formula & space group & system & method & remark & result & measured \\
\hline
TiSn$_{3}$S$_{7}$Te & P3m1 & - & rVV10 & - & V/N 23.8 A^3/atom & - \\
RbLaO2 & P63/mmc & - & PBEsol & - & harmonic mean of the directional hole effective masses 1.533 mₑ; G$_{Hill}$ 33.15 GPa; Young's modulus (Voigt–Reuss–Hill average) 85.98 GPa; elastic stiffness constant C$_{11}$ 156.0 GPa; elastic stiffness constant C$_{12}$ 58.88 GPa & - \\
SnMgCuAgTe$_{4}$ & I$\bar{4}$ & uniaxially strained by +1% along [001] & PBEsol & without LO-TO splitting & top zone-centre optical mode 254 cm^-1 & - \\
ScBiSbInO6 & R3 & - & PBEsol & - & elastic stiffness constant C$_{33}$ 77.80 GPa; elastic stiffness constant C$_{44}$ 27.40 GPa; ω$_{max}$(Γ) of the simulation cell 645.4 cm^-1; ΔH$_{mix}$ relative to ScBi$_{2}$InO$_{6}$ (R3) and ScSb$_{2}$InO$_{6}$ (R3) 8.527 meV atom⁻¹; Hill-averaged Poisson ratio 0.275; longitudinal wave velocity of the polycrystalline aggregate 3.914 km/s & - \\
CsC$_{2}$O$_{2}$ & C2/m & - & PBEsol & - & E$_{f}$ -1.10 eV/atom & - \\
ordered In$_{0.25}$Ga$_{0.75}$Sb & R3m & - & HSE06 & - & computed E$_{g}$^dir 0.359 eV; harmonic mean of the directional hole effective masses 0.068 mₑ & In0.25Ga0.75Sb (alloy, F-43m): band gap 0.5 eV (polycrystal, 300 K, electrical and optical) \\
PtAu3 & P-6m2 & - & r²SCAN & - & electronic DOS in a window of about ±0.2 eV centered on the Fermi energy 0.359 states/eV per atom; mean carrier speed at the Fermi energy 9.673 10⁵ m/s; Drude ħω_p (rms average over x, y and z) 7.404 eV; unscreened plasma energy in the basal plane 7.778 eV; c-axis unscreened plasma energy 6.593 eV; orientation-averaged ρλ product 9.095 10⁻¹⁶ Ω m² & - \\
orthorhombic perovskite InYO$_{3}$ & - & - & LDA & - & E$_{f}$ -2.83 eV/atom & - \\